First-principles data

Task: estimate the GGA-PBEsol result for a (10-10) slab of lonsdaleite (C) (hydrogen-terminated film, 10.8 Å thick).
Answer: surface energy γ relative to the bulk crystal and gas-phase H2 -0.645 J m-2

Q: What does GGA-PBE give for the (11-20) surface of SiGe [P-3m1] (9.9 Å film, hydrogen-capped)?
A: The surface energy γ relative to the bulk crystal and gas-phase H2 is 0.224 J m-2.

Task: estimate the r2SCAN+rVV10 result for the (100) surface of Ge3Si [C2/m] (19.5 Å film, hydrogen-capped) (remark: doubtful: it includes the strain energy of another functional's geometry).
Answer: surface energy γ relative to the bulk crystal and gas-phase H2 0.422 J m-2

Q: What does GGA-PBEsol give for the (0001) surface of hexagonal diamond Sn [P63/mmc] (18.9 Å film, hydrogen-capped)?
A: The surface energy γ relative to the bulk crystal and gas-phase H2 is 0.386 J m-2.

Task: estimate the SCAN result for the Si(001) surface (hydrogen-terminated film, 6.8 Å thick) (remark: doubtful: it includes the strain energy of another functional's geometry).
Answer: surface energy γ relative to the bulk crystal and gas-phase H2 0.440 J m-2

Task: estimate the r²SCAN result for the 4H-Ge(10-10) surface (hydrogen-terminated film, 10.4 Å thick).
Answer: surface energy γ relative to the bulk crystal and gas-phase H2 0.311 J m-2

Q: What does SevenNet-l3i5 (machine-learned potential) give for the (110) surface of 3C-SiC [F-43m] (7.7 Å film, hydrogen-capped)?
A: The surface energy γ relative to the bulk crystal and gas-phase H2 is -0.155 J m-2.

Task: estimate the SevenNet-l3i5 (machine-learned potential) result for the SnSi3(100) surface [P2/m] (hydrogen-terminated film, 11.4 Å thick).
Answer: surface energy γ relative to the bulk crystal and gas-phase H2 0.190 J m-2

Q: What does PET-MAD-S 1.6 (machine-learned potential) give for the SnGe(11-20) surface [P3m1] (hydrogen-terminated film, 4.3 Å thick)?
A: The surface energy γ relative to the bulk crystal and gas-phase H2 is 0.432 J m-2.

Q: What does GGA-PBE give for the Si3Ge2Sn(100) surface [Imm2] (hydrogen-terminated film, 6.1 Å thick)?
A: The surface energy γ relative to the bulk crystal and gas-phase H2 is 0.223 J m-2.

Task: estimate the PET-OMat-S (machine-learned potential) result for the SnSi2Ge3(100) surface [I-4m2] (hydrogen-terminated film, 6.1 Å thick).
Answer: surface energy γ relative to the bulk crystal and gas-phase H2 0.181 J m-2

Q: What does MACE-MPA-0 (machine-learned potential) give for the Si2GeSn(11-20) surface [R3m] (hydrogen-terminated film, 4.1 Å thick)?
A: The surface energy γ relative to the bulk crystal and gas-phase H2 is 0.107 J m-2.

Q: What does GGA-PBE give for the zinc-blende SnC(110) surface (hydrogen-terminated film, 7.2 Å thick)?
A: The surface energy γ relative to the bulk crystal and gas-phase H2 is -0.237 J m-2.

Task: estimate the revPBE result for the SnSi5(11-20) surface [P3m1] (hydrogen-terminated film, 7.9 Å thick) (remark: doubtful: it includes the strain energy of another functional's geometry).
Answer: surface energy γ relative to the bulk crystal and gas-phase H2 -0.026 J m-2

Task: estimate the GGA-PBE result for the Sn2GeSi(11-20) surface [P3m1] (hydrogen-terminated film, 6.4 Å thick).
Answer: surface energy γ relative to the bulk crystal and gas-phase H2 0.165 J m-2

Q: What does GGA-PBE give for the Ge4Si(001) surface [C2/m] (hydrogen-terminated film, 16.5 Å thick)?
A: The surface energy γ relative to the bulk crystal and gas-phase H2 is 0.532 J m-2.

Q: What does GGA-PBE give for the Ge5Si(100) surface [Imm2] (hydrogen-terminated film, 8.0 Å thick) (remark: doubtful: it includes the strain energy of another functional's geometry)?
A: The surface energy γ relative to the bulk crystal and gas-phase H2 is 0.326 J m-2.

Q: What does revPBE give for the Ge2Si(100) surface [Imma] (hydrogen-terminated film, 5.9 Å thick) (remark: doubtful: it includes the strain energy of another functional's geometry)?
A: The surface energy γ relative to the bulk crystal and gas-phase H2 is 0.292 J m-2.

Q: What does BLYP give for the SnSi2(010) surface [Imm2] (hydrogen-terminated film, 18.4 Å thick)?
A: The surface energy γ relative to the bulk crystal and gas-phase H2 is 0.116 J m-2.

Q: What does AM05 give for the SnGe4Si(010) surface [Imm2] (hydrogen-terminated film, 4.1 Å thick) (remark: doubtful: it includes the strain energy of another functional's geometry)?
A: The surface energy γ relative to the bulk crystal and gas-phase H2 is 0.321 J m-2.

Task: estimate the PET-OMat-S (machine-learned potential) result for the (11-20) surface of GeSi2 [P3m1] (3.9 Å film, hydrogen-capped).
Answer: surface energy γ relative to the bulk crystal and gas-phase H2 0.122 J m-2

Q: What does GGA-PBEsol give for the SiSn(010) surface [Cm] (hydrogen-terminated film, 4.2 Å thick)?
A: The surface energy γ relative to the bulk crystal and gas-phase H2 is 0.264 J m-2.

Q: What does PET-MAD-S 1.6 (machine-learned potential) give for the Si3CGe2(100) surface [I-4m2] (hydrogen-terminated film, 3.7 Å thick)?
A: The surface energy γ relative to the bulk crystal and gas-phase H2 is -0.006 J m-2.

Task: estimate the r²SCAN result for the (110) surface of Ge3Sn [C2/m] (4.0 Å film, hydrogen-capped) (remark: doubtful: it includes the strain energy of another functional's geometry).
Answer: surface energy γ relative to the bulk crystal and gas-phase H2 0.396 J m-2

Task: estimate the GGA-PBEsol result for the (001) surface of Ge7Si [C2/m] (8.0 Å film, hydrogen-capped).
Answer: surface energy γ relative to the bulk crystal and gas-phase H2 0.307 J m-2

Q: What does GGA-PBEsol give for the GeSi3(001) surface [P2/m] (hydrogen-terminated film, 20.1 Å thick) (remark: doubtful)?
A: The surface energy γ relative to the bulk crystal and gas-phase H2 is 0.255 J m-2.